## NaPb₄CuTe₅ [I4̄]
r2SCAN results
density of states effective mass of holes m_dh: 1.206 m0
VB1–VB2 splitting at the VBM: 0.35 eV
electron Fermi surface complexity factor: 5.0

## AgNO₃·H₂O [C2]
r²SCAN+rVV10 results
density of states effective mass of holes m_dh: 11.76 m0
VB1–VB2 splitting at the VBM: 0.05 eV
smallest energy separation to the next band among states near the valence band maximum: 0.01 eV
mean in-plane effective mass of holes m_h*: 3.12 m0

## CsZnScSe₃ [Cmcm]
r2SCAN results
density of states effective mass of holes m_dh: 1.14 m0
VB1–VB2 splitting at the VBM: 0.08 eV
smallest energy separation to the next band among states near the valence band maximum: 0.02 eV